Simulation summary

[Co(HSO4)(H2O)5]²⁺ complex in water, octahedral, singlet, ligand bound by 1 sulfuryl O, protonated at sulfuryl O; ligand, in any protonation state: sulfate; B3LYP-D4/C-PCM with 12 explicit outer waters; mean d(Co–Osulfuryl) 1.941 Å; average Co–OH₂ bond length 1.912 Å; no. of H-bonds donated to outer H₂O 9; n_HB accepted from outer-shell waters 1